Calculated properties

| Compound | Symmetry | Functional | Volume [Å³ per atom] |
|---|---|---|---|
| MgHgSi2S6 | R3, rhombohedral | DFT (PBEsol) | 18.5 |
| HfGeSn2O8 | Immm, orthorhombic | MACE-MPA-0 (machine-learned potential) | 11.9 |